Ca6I10Pt in P-1 | r2SCAN+rVV10 | first-step mass loss due to I release 6.3 %